Crystal & Case & Theory & Remark & Phonon thermal conductivity at room temperature with the defect's mass mismatch but unchanged force constants [W/(m K)] & κ_L (300 K, defect IFC perturbation only) [W/(m K)] \\
\hline
4H-SiC & point defect Se(C), 4H, C h-site, charge state 0, defect density 1e20 cm-3, isotropic average & PBEsol (partly with r2SCAN force constants) + T-matrix and Boltzmann transport & the same calculation in r2SCAN missed its lab check; from a small supercell, whose images affect the defect strongly & 183 & 236 \\